Calculated properties

Task: estimate the DFT (r2SCAN) result for HfSi17N24 [Pm].
Answer: ν of the strongest IR band within 770–1250 cm⁻¹ 869 cm-1, fraction of the full-spectrum IR intensity in the strongest line between 770 and 1250 cm⁻¹ 16 %, integrated molar absorption coefficient of the strongest IR line from 770 to 1250 cm⁻¹ 8820 km/mol per formula unit and total IR intensity per unit volume between 770 and 1250 cm⁻¹ 108.51 km/mol per Å³

Task: estimate the DFT (r2SCAN) result for TiSi$_{17}$N$_{24}$ [Pm].
Answer: ν of the strongest IR band within 770–1250 cm⁻¹ 887 cm-1, fraction of the full-spectrum IR intensity in the strongest line between 770 and 1250 cm⁻¹ 16 %, integrated molar absorption coefficient of the strongest IR line from 770 to 1250 cm⁻¹ 9300 km/mol per formula unit and total IR intensity per unit volume between 770 and 1250 cm⁻¹ 112.44 km/mol per Å³

Task: estimate the r2SCAN+rVV10 result for P$_{2}$TeO$_{7}$ [P$\bar{1}$].
Answer: ν of the strongest IR band within 770–1250 cm⁻¹ 954 cm-1, fraction of the full-spectrum IR intensity in the strongest line between 770 and 1250 cm⁻¹ 22 %, integrated molar absorption coefficient of the strongest IR line from 770 to 1250 cm⁻¹ 2407 km/mol per formula unit and total IR intensity per unit volume between 770 and 1250 cm⁻¹ 63.66 km/mol per Å³

Task: estimate the DFT (r2SCAN) result for TiSi$_{5}$N$_{8}$ [I$\bar{4}$].
Answer: ν of the strongest IR band within 770–1250 cm⁻¹ 777 cm-1, fraction of the full-spectrum IR intensity in the strongest line between 770 and 1250 cm⁻¹ 47 %, integrated molar absorption coefficient of the strongest IR line from 770 to 1250 cm⁻¹ 9798 km/mol per formula unit and total IR intensity per unit volume between 770 and 1250 cm⁻¹ 122.69 km/mol per Å³

Q: What does DFT (r2SCAN) give for AlSi7O5N7 [P1]?
A: The ν of the strongest IR band within 770–1250 cm⁻¹ is 908 cm-1, the fraction of the full-spectrum IR intensity in the strongest line between 770 and 1250 cm⁻¹ is 14 %, the integrated molar absorption coefficient of the strongest IR line from 770 to 1250 cm⁻¹ is 3016 km/mol per formula unit and the total IR intensity per unit volume between 770 and 1250 cm⁻¹ is 67.99 km/mol per Å³.

Q: What does DFT (r2SCAN) give for Al6B19O30N5 [R3m] (remark: with a line 93% as strong at 842 cm⁻¹)?
A: The ν of the strongest IR band within 770–1250 cm⁻¹ is 932 cm-1.

Q: What does DFT (r2SCAN) give for NaAlSi$_{2}$O$_{6}$ [P4$_{3}$2$_{1}$2] (window: 770 1250)?
A: The ν of the strongest IR band within 770–1250 cm⁻¹ is 992 cm-1, the integrated molar absorption coefficient of the strongest IR line from 770 to 1250 cm⁻¹ is 1844 km/mol per formula unit, the total IR intensity per unit volume between 770 and 1250 cm⁻¹ is 35.04 km/mol per Å³, the fraction of the full-spectrum IR intensity in the strongest line between 770 and 1250 cm⁻¹ is 27 % and the ω$_{max}$(Γ) without LO-TO splitting is 1152 cm-1.

Q: What does DFT (r2SCAN) give for Li$_{2}$Al$_{2}$Si$_{3}$O$_{10}$ [P3$_{1}$21]?
A: The ν of the strongest IR band within 770–1250 cm⁻¹ is 1000 cm-1, the fraction of the full-spectrum IR intensity in the strongest line between 770 and 1250 cm⁻¹ is 20 %, the integrated molar absorption coefficient of the strongest IR line from 770 to 1250 cm⁻¹ is 2440 km/mol per formula unit and the total IR intensity per unit volume between 770 and 1250 cm⁻¹ is 35.82 km/mol per Å³.

Q: What does DFT (r2SCAN) give for Ge$_{3}$Si$_{2}$O(PO$_{4}$)$_{6}$ [P$\bar{3}$1c]?
A: The ν of the strongest IR band within 770–1250 cm⁻¹ is 1116 cm-1, the fraction of the full-spectrum IR intensity in the strongest line between 770 and 1250 cm⁻¹ is 12 %, the integrated molar absorption coefficient of the strongest IR line from 770 to 1250 cm⁻¹ is 3769 km/mol per formula unit and the total IR intensity per unit volume between 770 and 1250 cm⁻¹ is 48.86 km/mol per Å³.

Q: What does DFT (r2SCAN) give for Li$_{2}$B$_{4}$O$_{7}$ [I4$_{1}$cd]?
A: The ν of the strongest IR band within 770–1250 cm⁻¹ is 977 cm-1, the fraction of the full-spectrum IR intensity in the strongest line between 770 and 1250 cm⁻¹ is 14 %, the integrated molar absorption coefficient of the strongest IR line from 770 to 1250 cm⁻¹ is 1523 km/mol per formula unit and the total IR intensity per unit volume between 770 and 1250 cm⁻¹ is 44.75 km/mol per Å³.

Task: estimate the DFT (r2SCAN) result for LiSiON [Pca2$_{1}$].
Answer: ν of the strongest IR band within 770–1250 cm⁻¹ 834 cm-1, fraction of the full-spectrum IR intensity in the strongest line between 770 and 1250 cm⁻¹ 24 %, integrated molar absorption coefficient of the strongest IR line from 770 to 1250 cm⁻¹ 801 km/mol per formula unit and total IR intensity per unit volume between 770 and 1250 cm⁻¹ 55.13 km/mol per Å³

Q: What does DFT (r2SCAN) give for Be$_{3}$Si$_{2}$B$_{2}$O$_{10}$ [Pbcn]?
A: The ν of the strongest IR band within 770–1250 cm⁻¹ is 793 cm-1, the fraction of the full-spectrum IR intensity in the strongest line between 770 and 1250 cm⁻¹ is 12 %, the integrated molar absorption coefficient of the strongest IR line from 770 to 1250 cm⁻¹ is 1751 km/mol per formula unit and the total IR intensity per unit volume between 770 and 1250 cm⁻¹ is 61.57 km/mol per Å³.

Q: What does DFT (r2SCAN) give for Li$_{2}$SiO$_{3}$ [Cmc2$_{1}$]?
A: The ν of the strongest IR band within 770–1250 cm⁻¹ is 1036 cm-1, the fraction of the full-spectrum IR intensity in the strongest line between 770 and 1250 cm⁻¹ is 18 %, the integrated molar absorption coefficient of the strongest IR line from 770 to 1250 cm⁻¹ is 610 km/mol per formula unit and the total IR intensity per unit volume between 770 and 1250 cm⁻¹ is 26.91 km/mol per Å³.